Q: What does rev-vdW-DF2 give for the CN adlayer on the Si-terminated NbSi2(10-12) surface (A = 1.53 nm²) (remark: not checked against measurements)?
A: The mean formation energy per adsorbate (0.7 per nm², against CH4(g), NH3(g) and H2(g)) is 1.82 eV, the mean formation energy per adsorbate (2.6 per nm², against CH4(g), NH3(g) and H2(g)) is 1.86 eV, the mean formation energy per adsorbate (3.9 per nm², against CH4(g), NH3(g) and H2(g)) is 1.90 eV, the mean formation energy per adsorbate (5.2 per nm², against CH4(g), NH3(g) and H2(g)) is 2.04 eV and the mean formation energy per adsorbate (6.5 per nm², against CH4(g), NH3(g) and H2(g)) is 2.18 eV.

Q: What does r²SCAN+rVV10//rev-vdW-DF2 give for an adlayer of OH on Si-terminated tetragonal MoSi2(112) (1.24 nm² cell) (remark: not checked against measurements; the surface itself rearranges; at best metastable in rev-vdW-DF2)?
A: The mean formation energy per adsorbate (14.5 per nm², against H2O(g) and H2(g)) is -1.10 eV and the mean formation energy per adsorbate (19.4 per nm², against H2O(g) and H2(g)) is -0.93 eV.

Task: estimate the RPBE//rev-vdW-DF2 result for an adlayer of SiCl on Ru(0001) (1.02 nm² cell) (remark: at best metastable in rev-vdW-DF2).
Answer: mean formation energy per adsorbate (12.8 per nm², against SiH4(g), HCl(g) and H2(g)) -0.83 eV

Task: estimate the optB88-vdW//rev-vdW-DF2 result for N adlayer on the Ir(211) surface (A = 1.09 nm²) (remark: the surface itself rearranges).
Answer: mean formation energy per adsorbate (11.0 per nm², against N2(g)) 0.28 eV, mean formation energy per adsorbate (13.7 per nm², against N2(g)) 0.54 eV, mean formation energy per adsorbate (16.4 per nm², against N2(g)) 0.77 eV and mean formation energy per adsorbate (17.4 per nm², against N2(g)) 0.84 eV